Ti4C2SSe in No. 187 | r2SCAN+SOC | electronic DOS in a window of about ±0.2 eV centered on the Fermi energy: 0.277 states/eV per atom
CaPtGeH in No. 129 | SCAN | electronic DOS in a window of about ±0.2 eV centered on the Fermi energy: 0.407 states/eV per atom
HfPtNiZn in No. 216, +1% biaxial strain in the (111) plane | MS-B86bl | electronic DOS in a window of about ±0.2 eV centered on the Fermi energy: 0.551 states/eV per atom | mean Fermi speed: 5.218 10⁵ m/s | energy relative to the unstrained structure: 2.762 meV/atom | avg. in-plane stress (+ = tension): 2.455 GPa
InSn in P4/mmm | HISS | electronic DOS in a window of about ±0.2 eV centered on the Fermi energy: 0.421 states/eV per atom | mean Fermi speed: 12.66 10⁵ m/s
Ca2ZnNi2 in No. 71, -0.8% biaxial strain in the (100) plane | OFR2 | electronic DOS in a window of about ±0.2 eV centered on the Fermi energy: 0.512 states/eV per atom | energy relative to the unstrained structure: 0.829 meV/atom | avg. in-plane stress (+ = tension): -0.781 GPa
La3In2 in Immm | WC | electronic DOS in a window of about ±0.2 eV centered on the Fermi energy: 0.951 states/eV per atom
BaPtZn2Sn in I4mm | BLYP | electronic DOS in a window of about ±0.2 eV centered on the Fermi energy: 0.503 states/eV per atom
Co2NiGe2 in No. 160, -1.6% uniaxial strain along [11-20] | hybrid DFT (HSE06) | electronic DOS in a window of about ±0.2 eV centered on the Fermi energy: 0.336 states/eV per atom | energy relative to the unstrained structure: 1.751 meV/atom | uniaxial stress (tension positive): -2.863 GPa